First-principles data

When hexagonal As3Ga3MgMn6 in P-6m2, No. 187 is calculated with PBEsol, the net magnetic moment is 0.97 μB per atom.
When trigonal C3CrMoTa in P3m1, No. 156 (-2% biaxial strain in the (0001) plane) is calculated with PBEsol, the net magnetic moment is 0.24 μB per atom.
We ran WC on rhombohedral Fe2O3 in R-3c, No. 167 (-4.5% biaxial strain in the (0001) plane) and found that its net magnetic moment is 0.40 μB per atom. In experiments on unstrained Fe2O3 (γ, Fd-3m), the saturation moment per atom is 0.46 μB (extrapolated to 0 K).
When hexagonal FeMnO6Y2 in P-6m2, No. 187 (at 16 GPa) is calculated with HSE06 (remark: not the ground state), the net magnetic moment is 0.90 μB per atom.
We ran PBEsol on MnSbS2Br in C2/m (spins ferromagnetic) and found that its net magnetic moment is 1.00 μB per atom.
When ZrCoH3 in Cmcm (+1.5% biaxial strain in the (001) plane) is calculated with PBEsol, the net magnetic moment is 0.08 μB per atom.
When triclinic F10Li2MnV in P-1, No. 2 is calculated with r2SCAN, the net magnetic moment is 0.29 μB per atom.
We ran LDA on Mn3Co3Pt2 in P4mm (+1.2% uniaxial strain along [110]) (remark: not the ground state) and found that its net magnetic moment is 2.01 μB per atom.
We ran PBE on D03 AlFe3 (at 12 GPa) and found that its net magnetic moment is 1.42 μB per atom. In experiments on AlFe3 (Fm-3m) at ambient pressure, the saturation moment per atom is 1.3 μB.
When orthorhombic Ba2Mn4O11Y2 in Cmmm, No. 65 is calculated with PBE+U, the net magnetic moment is 0.84 μB per atom.
When trigonal CrHf4N6Nb in P-3m1, No. 164 (+1.2% uniaxial strain along [0001]) is calculated with PBEsol, the net magnetic moment is 0.15 μB per atom.
When NiAs-type CrSb is calculated with PBE, the net magnetic moment is 1.31 μB per atom.